Simulation summary

CuSnO2 (P4mm), sheet, 2 layers | r2SCAN+D3(BJ) | mean distance to the nearest neighbour 2.001 Å | height between the outermost atoms 6.035 Å | mean spacing of the layers 4.511 Å
(100)-oriented Th2S3-type titanium sesquioxide surface, 7.8 Å thick film | PBEsol | mean distance to the nearest neighbour 1.981 Å | distance between the film's outermost nuclei 7.511 Å | shortest distance between two atoms 1.842 Å
(110)-oriented cubic aluminium phosphide surface, 9.7 Å thick film | PBEsol | mean distance to the nearest neighbour 2.343 Å | distance between the film's outermost nuclei 8.097 Å | shortest distance between two atoms 2.319 Å
FeB4 (Pnnm), (010) surface, 5.3 Å film | PBEsol | mean distance to the nearest neighbour 1.730 Å | distance between the film's outermost nuclei 4.646 Å | shortest distance between two atoms 1.619 Å